{"formula": "trigonal Hf4SnS3Se7", "sg": "#156", "xc": "PET-OMat-S+D3(BJ) (machine-learned potential)", "B0 [GPa]": 38}
{"formula": "rhombohedral IrRh2Pt(11-20)", "sg": "#166", "case": "film 4.1 angstroms in thickness", "xc": "DFT (r2SCAN)", "work function Φ [eV]": 4.7}
{"formula": "orthorhombic AlBN2", "sg": "#21", "case": "C_N (next to 4 B), +3% biaxial strain in the (110) plane (cubic {100}), 1 in 16 substituted", "xc": "DFT (PBEsol)", "a-axis length [Å]": 3.867, "lattice parameter b [Å]": 4.068, "cell length c [Å]": 8.470, "average distance from the dopant site to its 4 nearest neighbors [Å]": 1.689, "relative change in volume per atom [%]": 0.627}
{"formula": "rhombohedral Ti2AlN", "sg": "#160", "case": "V_Ti^{0} (site 2 of 2), periodic cell with 28 atoms", "xc": "MS-B86bl", "N(E) within ~0.4 eV of EF [states/eV per atom]": 0.440}